Simulation summary

r2SCAN+rVV10 run on amorphous Si73C14H13 at 2.281 g/cm³ (remark: a learned potential made the glass) finished: k_min(300 K) in the Cahill-Pohl model = 1.2 W/m·K, high-temperature minimum thermal conductivity (Cahill model) = 1.5 W/m·K, P-wave velocity VP = 7.75 km s⁻¹, transverse speed of sound = 4.62 km s⁻¹